{"formula": "low-density a-InGaZnO4 (ρ = 4.75 g/cm³)", "case": "Ga atom (bonded to 4 O; 2.95 Å from the defect) at interstitial H (charge -1; as a hydroxyl; nearest metals Zn at 2.6 Å, In at 2.7 Å, Ga at 2.7 Å, Zn at 2.8 Å and Ga at 2.9 Å)", "xc": "r2SCAN", "remark": "such values missed their lab check; a learned potential made the glass; metals trap two of the electrons, and in HSE06 such forms are almost never as stable as charge +1; includes a lasting rearrangement of the glass; the sign means little, as η is near 1", "gallium-71 quadrupolar coupling C_Q [MHz]": -21.6, "quadrupolar asymmetry": 0.91}